DFT results

| crystal | case | functional | remark | activation barrier relative to the adsorbed reactant [eV] |
|---|---|---|---|---|
| surface reaction SiF₄_ads → SiF₃_ads + F_ads on Mo(321) with 16.2 × 10¹⁴ cm⁻² of preadsorbed Si | A = 1.11 nm² | RPBE//rev-vdW-DF2 | the reactant is unbound in this method, so this means little | 1.46 |
| the reaction CH3N* → CH2N* + H* on Ru(10-11) | - | RPBE//rev-vdW-DF2 | - | 0.85 |